Computed values

Calculations on cyclo[CCCH<sub>2</sub>CH<sub>2</sub>CHCHCH<sub>2</sub>CH<sub>2</sub>]* + O* → cyclo[CCCH<sub>2</sub>CH<sub>2</sub>CHCHCH<sub>2</sub>CH]* + OH* on Ru(0001) with RPBE//rev-vdW-DF2 (remark: not checked against measurements) yield a reaction energy (each species adsorbed separately) of 0.53 eV.
Calculations on the etch step H(g) → H (on its neighbour Ge), with the surface's Si-Ge parted (the first reaction of H• near the Si-Ge back bond of (*Ge)2(*SiH)SiH; Ge in place of two of the site's Si neighbours) on Si(100)-(2×1), with one H on each dimer atom (1.18 nm² cell) with HSE06-D3(BJ)//r²SCAN+rVV10 (remark: not checked against measurements) yield a reaction energy (from the separated reactants to the product) of -0.83 eV.
Calculations on the reaction Et2S → C2H5S* + C2H5* (Et2S = diethyl sulfide) on clean W(110) surface (in-plane cell area 1.13 nm²) with optB88-vdW//r²SCAN+rVV10 (remark: not checked against measurements) yield a reaction energy (from the separated reactants to the adsorbed products) of -3.04 eV.
With r²SCAN+rVV10//rev-vdW-DF2, we obtain for the reaction CH3CCH* + O* → CH3CC* + OH* on Mo(321) (remark: not checked against measurements) a reaction energy (each species adsorbed separately) of 0.45 eV.
With r²SCAN+rVV10//rev-vdW-DF2, we obtain for *CH<sub>3</sub>CH(CH<sub>3</sub>)NCCH<sub>3</sub> → *CH<sub>3</sub>C(CH<sub>3</sub>)NCCH<sub>3</sub> + *H on theta-CuAl<sub>2</sub>(001) (Al-terminated) (remark: not checked against measurements) a reaction energy (each species adsorbed separately) of 0.40 eV.
Calculations on SiCl<sub>3</sub>CH<sub>3</sub>* dissociation to SiCl<sub>2</sub>CH<sub>3</sub>* + Cl* over the hexagonal MoSi<sub>2</sub>(10-11) surface with Si termination with r²SCAN+rVV10//rev-vdW-DF2 (remark: not checked against measurements) yield a reaction energy (each species adsorbed separately) of -0.81 eV.
With optB88-vdW//rev-vdW-DF2, we obtain for SiFN(CH<sub>3</sub>)<sub>2</sub>(ads) → N(CH<sub>3</sub>)<sub>2</sub>(ads) + SiF(ads) on NbSi<sub>2</sub>(10-12) with Si termination (remark: not checked against measurements) a reaction energy (each species adsorbed separately) of -0.34 eV.
Calculations on the reaction Al(CH3)Br2* → AlBr2* + CH3* on Al-terminated Al3Ti(110) with RPBE//rev-vdW-DF2 (remark: this method puts whole depositions too far uphill) yield a reaction energy (each species adsorbed separately) of 0.22 eV.
Calculations on CH<sub>2</sub>NH<sub>2</sub>(ads) → CH<sub>2</sub>(ads) + NH<sub>2</sub>(ads) on Al<sub>3</sub>Ta(110) with Al termination with RPBE//rev-vdW-DF2 (remark: not checked against measurements) yield a reaction energy (each species adsorbed separately) of -0.62 eV.
With optB88-vdW//rev-vdW-DF2, we obtain for the reaction Hhfac* → hfac* + H* on Ir(111) (Hhfac: hexafluoroacetylacetone (enol), hfac: hexafluoroacetylacetonate) (remark: not checked against measurements) a reaction energy (each species adsorbed separately) of 0.02 eV.
With rev-vdW-DF2, we obtain for cyclo[CH(CH<sub>2</sub>CH<sub>3</sub>)CH<sub>2</sub>CH<sub>2</sub>CH<sub>2</sub>CH<sub>2</sub>]* → cyclo[C(CH<sub>2</sub>CH<sub>3</sub>)CH<sub>2</sub>CH<sub>2</sub>CH<sub>2</sub>CH<sub>2</sub>]* + H* on Si-terminated IrSi(011) (b < a < c) (remark: not checked against measurements) a reaction energy (each species adsorbed separately) of -0.37 eV.
With optB88-vdW//rev-vdW-DF2, we obtain for the reaction cyclo[CH2CH2CHCHCH]* → CpH* + H* on Al/Ni-terminated NiAl(110) (remark: not checked against measurements) a reaction energy (each species adsorbed separately) of 0.17 eV.